First-principles data

When TeBr2Cl2 (space group C2/c) is calculated with r2SCAN+rVV10 with independent particles and HSE06's gap, where absorption reaches 1 per μm (remark: by direct transitions alone, 0.09 eV above the indirect gap), the E(α = 1 μm⁻¹) is 3.50 eV.
We ran r2SCAN+rVV10 on Pb3BaS4 (space group I4/mmm) and found that its formation energy per atom is -1.1 eV atom⁻¹.
We ran HSE on TaTlBr5Cl3 (space group P1) and found that its calculated min. direct gap is 2.71 eV and its calculated band gap in the presence of spin-orbit coupling is 2.56 eV.
When ZnLiRbO2 (space group I-4m2) is calculated with r²SCAN, the formation energy per atom is -1.7 eV atom⁻¹.
We ran r²SCAN on W2TaKO9 (space group Cm) and found that its static dielectric constant κ is 38.
We ran GGA-PBEsol on HfAs (space group P63/mmc) and found that its formation energy per atom is -1.0 eV atom⁻¹.
We ran HSE on MgCa3Si2 (space group P21/m) and found that its calculated min. direct gap is 0.28 eV.
When CsBSe2 (space group Cmce) is calculated with r2SCAN+rVV10, the atomic volume is 32 A^3/atom.